r2SCAN+rVV10 gives Al0.75Sc0.25N constrained to the flat-layered hexagonal structure and containing 18.8% Ca on a cation basis plus compensating V_N on 6.25% of the N sublattice (σ = 0, single SQS configuration, Al27Sc12Ca9N45) an effective CN of Al of 4.0, a mean bond distance of Al to its bonded neighbours of 1.950 Å, an effective CN of Ca of 4.4, a mean bond distance of Ca to its bonded neighbours of 2.321 Å, an effective CN of Sc of 4.6 and a mean bond distance of Sc to its bonded neighbours of 2.120 Å. r2SCAN+rVV10 gives rock salt Al0.83Sc0.17N with Y on 2.08% of the cation sites (stress-free, one quasi-random Al39Sc8YN48 cell) an effective CN of Al of 5.9, a mean bond distance of Al to its bonded neighbours of 2.051 Å, an effective CN of Sc of 5.9, a mean bond distance of Sc to its bonded neighbours of 2.143 Å, an effective CN of Y of 5.9 and a mean bond distance of Y to its bonded neighbours of 2.199 Å. r2SCAN+rVV10 gives monoclinic (P21/c) HfO2 with Al on 6.25% of the cation sites and compensating vacancies on 1.56% of the O sites (clamped to the polar phase's (001) plane at -3% biaxial strain, in its own lowest orientation, one quasi-random Hf30Al2O63 cell) an effective CN of Al of 5.3, a mean bond distance of Al to its bonded neighbours of 1.911 Å, an effective CN of Hf of 6.5, a mean bond distance of Hf to its bonded neighbours of 2.094 Å, an effective CN of O of 3.3 and a mean bond distance of O to its bonded neighbours of 2.082 Å. r2SCAN+rVV10 predicts that zinc blende AlN with Mg on 25% of the cation sites and Ta on 12.5% of the cation sites (stress-free, one quasi-random Al30Mg12Ta6N48 cell) has an effective CN of Al of 3.8, a mean bond distance of Al to its bonded neighbours of 1.895 Å, an effective CN of Ta of 3.9, a mean bond distance of Ta to its bonded neighbours of 1.939 Å, an effective CN of Mg of 3.9 and a mean bond distance of Mg to its bonded neighbours of 2.063 Å. r2SCAN+rVV10 gives rs-AlN with 12.5% Si and 4.17% charge-compensating vacancies on the cation sites (σ = 0, single SQS configuration, Al40Si6N48) an effective CN of Al of 5.9, a mean bond distance of Al to its bonded neighbours of 2.008 Å, an effective CN of Si of 5.7, a mean bond distance of Si to its bonded neighbours of 1.912 Å, an effective CN of N of 5.6 and a mean bond distance of N to its bonded neighbours of 1.993 Å. r2SCAN+rVV10 predicts that antipolar orthorhombic (Pbca) HfO2 with Al on 12.5% of the cation sites and compensating vacancies on 3.12% of the O sites, with the dopants filling adjacent cation planes in turn, normal to the polar phase's b axis (stress-free, Hf28Al4O62 cell) has an effective CN of Al of 5.1, a mean bond distance of Al to its bonded neighbours of 1.900 Å, an effective CN of Hf of 6.6, a mean bond distance of Hf to its bonded neighbours of 2.123 Å, an effective CN of O of 3.3 and a mean bond distance of O to its bonded neighbours of 2.088 Å. r2SCAN+rVV10 predicts that indium-doped Al0.67Sc0.33N, hexagonal BN-like polymorph with planarity enforced, 8.33% cation-site doping (σ = 0, single SQS configuration, Al28Sc16In4N48) has an effective CN of Al of 4.5, a mean bond distance of Al to its bonded neighbours of 1.979 Å, an effective CN of Sc of 4.8, a mean bond distance of Sc to its bonded neighbours of 2.119 Å, an effective CN of In of 4.8 and a mean bond distance of In to its bonded neighbours of 2.173 Å. r2SCAN+rVV10 gives gallium-doped wurtzite Al0.75Sc0.25N (16.7% of cation sites) ((0001) film, biaxial strain ε = +1%, one quasi-random cation arrangement in an Al28Sc12Ga8N48 cell) an effective CN of Al of 4.0, a mean bond distance of Al to its bonded neighbours of 1.909 Å, an effective CN of Ga of 4.0, a mean bond distance of Ga to its bonded neighbours of 1.964 Å, an effective CN of Sc of 4.0 and a mean bond distance of Sc to its bonded neighbours of 2.084 Å.